hybrid DFT (HSE06) predicts that double perovskite TaLa₂LiO₆ has a theoretical smallest direct gap of 5.67 eV, a theoretical electronic band gap E_g with SOC included of 5.63 eV, a calculated density of 7.19 g/cm3 and a signed distance to the hull of all other phases (positive above) of 9 meV atom⁻¹.
r2SCAN+U predicts that SrV3O7 (Pmmn) has a bulk elastic modulus of 53 GPa.
DFT (r2SCAN) predicts that the (112) Rh₃Ni₃Ti₂ surface (Pmmm) (remark: on (112), O next to Ti, H to Rh and Ti) has a r²SCAN barrier height ΔE‡ for dissociating adsorbed H₂O of 0.34 eV and a r2SCAN transition-state energy for H₂O dissociation of -0.497 eV.
hybrid DFT (HSE06) gives V₈AuCa₇O₁₆ (C2/m) a heat of formation of -2.55 eV atom⁻¹.
DFT (r2SCAN) gives the (112̄1) Sc₁₈BiY₈N₂₇ surface (P3̄m1) a surface energy of 2.09 J/m2.
derived from a search for surface states (r2SCAN+rVV10) predicts that Cd₄Te₃Se (Pmm2) (remark: may differ on a face or cut of like energy) has a semi-local surface gap normalised to the bulk value, E_g,surf/E_g,bulk of 100 %.
DFT (r2SCAN) predicts that a neutral iron vacancy in AlFe₅Mn₂ (I4/mmm) has a total magnetic moment difference (cell with one vacancy minus perfect cell) of -2.58 Bohr magnetons.
r2SCANh predicts that Ta₁₂GaBi₃O₃₆ (Cm) has a heat of formation of -2.78 eV atom⁻¹.